wurtzite Al0.67Sc0.33N(0001) film sandwiched between two Al(111) electrodes under short-circuit boundary conditions, 8 cation planes thick, ordered alloy with zigzag chains of the rarer cation, fcc Al strained to fit the film, abrupt single-domain model, with 2/3 N added for each outermost cation at its top interface, polarized away from the top interface by PBEsol on r²SCAN+rVV10 geometries (remark: the same calculation in HSE06 missed its lab check; an electrode reconstructed) -> electron barrier (interface that the polarization points away from) 0.72 eV, electron barrier (interface that the polarization points toward) 0.78 eV, hole barrier (interface that the polarization points away from) 2.08 eV, hole barrier (interface that the polarization points toward) 2.02 eV
H segregated to the coincidence interface between Cu(111) and C-terminated 3C-SiC(-1-1-1), solute coverage 1 atom per 0.72 nm², 13:9 coincidence cell, 13.9° rotation, SiC strained -1.4% and -1.4% by r2SCAN (remark: not checked against measurements; an idealized interface, with no sites tried inside the SiC; includes a transfer of charge that parted faces wouldn't have) -> free-surface segregation energy from an interstitial site in bulk Cu (negative if bound) (solute on the SiC fracture surface) -2.51 eV
monoclinic HfO2 [No. 14], interstitial Ni, charge +1, spin 1/2, about Ci symmetry, nucleus: Ni with 4 O at 1.98 to 1.99 Å and 2 Hf at 2.47 to 2.48 Å, part of the defect and with the most spin by r²SCAN on HSE06 geometries (remark: transition-metal guests' couplings missed their lab check; much of the isotropic part may be the PAW potential's error; the orbital term is left out, and may be large) -> isotropic ⁶¹Ni hyperfine coupling a 131 MHz
MoH2Cp adsorbed on Mo(110) by rev-vdW-DF2 (remark: this method missed its lab check) -> formation energy (against Mo(s), CH4(g) and H2(g)) 3.36 eV
gaseous TiCp(OH)3⁺, doublet, cation of: (cyclopentadienyl)trihydroxotitanium by ωB97X-D3(BJ) -> smallest O-Ti-O angle 107 degrees, largest O-Ti-O angle 113 degrees
amorphous TiO2 with 4.1 OH/nm², reaction O-H* + Hf(OtBu)4 → O-Hf(OtBu)3* + tBuOH (Hf(OtBu)4 = tetrakis(tert-butoxo)hafnium), 10 Pa gas pressure, 1.46 nm² cell by transition-state theory on rev-vdW-DF2//r²SCAN+rVV10 (remark: this method missed its lab check on sticking probabilities; an upper limit; crowded by its periodic images; no saddle was found; one patch of a glass that a learned potential made; the path is probably at a poor site) -> log10 of the net rate per site in s⁻¹, ignoring competing reactions (150 °C) 4.1, log10 of the net rate per site in s⁻¹, ignoring competing reactions (250 °C) 4.0, log10 of the net rate per site in s⁻¹, ignoring competing reactions (350 °C) 4.0, log10 of the net rate per site in s⁻¹, ignoring competing reactions (450 °C) 3.9
free-standing (101) slab of polar orthorhombic (Pca21) Hf0.5Zr0.5O2 with 8 cation layers, adsorbate-free, polar along c, Hf and Zr ordered in alternate layers by HSE06 on r²SCAN+rVV10 geometries (remark: not checked against measurements) -> energy of the crystal that it was cut from relative to the bulk monoclinic (P21/c) phase 66.5 meV per cation, vacuum level at the polarization's positive face minus that at its negative face -2.26 eV
CaPt2 [No. 194], r2SCAN-relaxed structure by HSE06 + Boltzmann transport with a constant mean free path (remark: the same calculation in r2SCAN missed its lab check) -> apparent carrier density from the size of the mean Hall coefficient at 295 K 1.13 ×10²² cm⁻³, Hall mobility at 295 K per nm of mean free path 2.30 cm²/(V s)
beta-Si3N4, As on the Si site, μ_tot(q = 0) = 1 μB, μ_tot(q = -1) = 0 μB, q = 0 in a metastable atomic configuration by DD-r²SCAN (remark: it has rearranged away from the named sites; one charge is never the lowest (negative U)) -> transition level above valence band (0/-1) 2.36 eV, transition level below conduction band (0/-1) 4.60 eV
reaction (MeCp)* + O* → cyclo[C(CH2)CHCHCHCH]* + OH* on Pt(111) by optB88-vdW//rev-vdW-DF2 (remark: not checked against measurements) -> reaction energy (each species adsorbed separately) -0.28 eV
Ga2O3 in the amorphous state, O atom (bonded to 3 Ga at 1.87 to 1.97 Å) (the 3rd highest in coupling of 3 such), defect-free quenched configuration #2 by LAK on r²SCAN geometries (remark: such values missed their lab check; a learned potential made the glass) -> quadrupole coupling C_Q of ¹⁷O 3.09 MHz
gaseous [V(NMe2)4]2 by PBE0-D3(BJ) (remark: a ground state's spin is unsure) -> dipole moment 0.09 D, HOMO energy -5.63 eV, calculated HOMO-LUMO gap 4.92 eV, zero-point energy 1722.4 kJ/mol, standard entropy at 298 K 1006 J/(mol K), harmonic wavenumber of the strongest infrared band 2972 cm-1
aqueous cleavage of the Si-O bond of Si(OPO(OH)2)(OSiH3)2-OSiH3 (a cluster model of SiO2) by acid hydrolysis with H3O⁺, 1 M etchant, 3 more waters treated explicitly, associative channel by LC-ωPBE-D3(BJ)/SMD//B3LYP-D4 (remark: this method missed its lab check; probably too high, as the hydronium must stay beside the bond) -> Gibbs energy barrier at 25 °C (largest rise from the reactants or any minimum reached first) 67.3 kJ/mol, log10 of the Eyring rate per bond in s⁻¹ (25 °C, 1 mol/L of etchant) 1.0
pair of neutral K and Ru atoms in vacuum, zero of energy at infinitely separated atoms, lowest electronic state obtained by scalar-relativistic ωB97M-V (remark: not checked against measurements) -> interaction energy (1.2 Å apart) 47.14 eV, interaction energy (1.3 Å apart) 30.64 eV, interaction energy (1.4 Å apart) 19.48 eV, interaction energy (1.5 Å apart) 12.01 eV, interaction energy (1.6 Å apart) 7.180 eV, interaction energy (1.8 Å apart) 2.318 eV
the gas-phase dissociative electron attachment e⁻ + SeHMe → SeMe⁻ + H by PBE0-D3(BJ)//ωB97X-D3(BJ) (remark: not checked against measurements) -> thermochemical threshold energy at 0 K 1.45 eV
gaseous P(NH2), name: amidophosphorus by B2GP-PLYP-D3(BJ)//ωB97X-D3(BJ) (remark: the singlet is spin-contaminated, so the true gap may differ much; a ground state's spin is unsure) -> electronic energy of the singlet relative to the triplet 0.03 eV
rearranged configuration of the OH-covered amorphous Al2O3 surface after exchange of 0.9 OH groups per nm² for Br, reaction OH(surface) + HBr(g) → Br(surface) + H2O(g), in-plane supercell area: 1.11 nm2 by RPBE//r²SCAN+rVV10 (remark: not checked against measurements; one patch of a glass that a learned potential made) -> mean reaction energy (from zero up to this coverage) -0.25 eV
vapor-phase conversion of NbCl5 and AlI3 into NbCl4I and AlClI2 by exchange of ligands by r²SCAN-D4//ωB97X-D3(BJ) (remark: not checked against measurements) -> reaction enthalpy at 298 K -2.1 kJ/mol
InGaZnO4 in the amorphous state, O atom (bonded to 1 Ga and 2 Zn; to 1 In, 1 Ga and 2 Zn without the defect; 3.16 Å from the defect) at interstitial H (charge +1; as a hydroxyl; nearest metals Zn at 2.3 Å, Ga at 2.5 Å, Zn at 2.6 Å, Ga at 2.7 Å and Zn at 3.4 Å) by r2SCAN (remark: such values missed their lab check; a learned potential made the glass; the sign means little, as η is near 1) -> quadrupole coupling C_Q of ¹⁷O -3.53 MHz, field-gradient asymmetry η 0.96
the coincidence interface of Mo(110) with N-terminated TiN(111), matched at 14:13 surface cells, rotated by 0.8°, TiN strained by 0.2% and -2.7% by r2SCAN (remark: not checked against measurements; an idealized interface) -> work of cleaving inside the Mo, leaving its interfacial layer attached 5.84 J/m²
amorphous In-Ga-O with In:Ga = 3:1, O atom (bonded to 3 In; 3.41 Å from the defect) at an O vacancy (charge +2; the missing O was bonded to 3 In and 1 Ga; nearest metals Ga at 1.9 Å, In at 2.3 Å, In at 2.5 Å, In at 2.5 Å and In at 3.4 Å) by HSE06 on r²SCAN geometries (remark: such values missed their lab check; a learned potential made the glass; includes a lasting rearrangement of the glass) -> quadrupole coupling C_Q of ¹⁷O 6.46 MHz
a free-standing (001) film of 6 cation layers cut from polar orthorhombic (Pca21) ZrO2, polar axis c, with 1 × (OH⁻ added on the positive face and H⁺ added on the negative face) per 27 Å² cell by r²SCAN+rVV10 (remark: not checked against measurements; rough, as the bare film leaves this phase) -> energy change from the bare film (per pair of charges put on the faces, taking up H2O, negative if favorable) -1.579 eV
coherent, periodic (001) multilayer of perovskite-phase SrTiO3 and SrSnO3, 1/1 stacking of cation planes, fully relaxed cell, P1 symmetry, pseudocubic setting a ≤ b by r²SCAN+rVV10 (remark: this method missed its lab check; functionals disagree on how polar it is; the cell is polar, so this may be a frozen ferroelectric's response; its symmetry isn't settled; omits the quantum motion that keeps real SrTiO3 non-polar) -> soft-mode frequency along a 94 cm-1, soft-mode frequency along b 26 cm-1, soft-mode frequency along c 158 cm-1, soft-mode share of the ionic permittivity along a 0.13, soft-mode share of the ionic permittivity along b 0.11, soft-mode share of the ionic permittivity along c 0.12
one vanadium atom on an unsupported, defect-free monolayer of 1H-TaS2, in its adsorbed configuration by rev-vdW-DF2 -> Bader charge of V 1.03 e, Hirshfeld moment of V 0.00 μB, net spin moment 0 μB, shortest V-S distance 2.17 Å, shortest V-Ta distance 2.82 Å